First-principles data

bare W(110), reaction HfCp(NMe2)3 → C11H22HfN3* + H* (by C-H scission; HfCp(NMe2)3 = (cyclopentadienyl)tris(dimethylamido)hafnium) at a full inhibitor layer of ethanethiol (bound by EtSH → C2H5S* + ½ H2; 6.1 per nm²), 1.48 nm² cell | r2SCAN+rVV10 (remark: an unconfirmed saddle) | reacting C-H distance at the transition state: 1.79 Å | reacting H-W distance at the transition state: 2.49 Å | reacting C-W distance at the transition state: 3.75 Å
Cl substituting for Co at the coincidence interface of Si-terminated CoSi2(111) with β-Si3N4(0001), one solute atom per 0.49 nm², matched at 4:1 surface cells, rotated by 0°, Si3N4 strained by -1.2% and -1.2% | DFT (r2SCAN) (remark: this method missed its lab check; an idealized interface, with no sites tried inside the Si3N4; may not be fully relaxed; the fracture surfaces are metastable; includes a transfer of charge that parted faces wouldn't have) | change in ideal work of separation per segregant atom, Rice-Wang thermodynamic model, segregant on the Si3N4 fracture surface (negative if embrittling): -2.08 eV | change in interfacial work of separation ΔW_sep per area, solute on the Si3N4 side after fracture: -0.68 J/m^2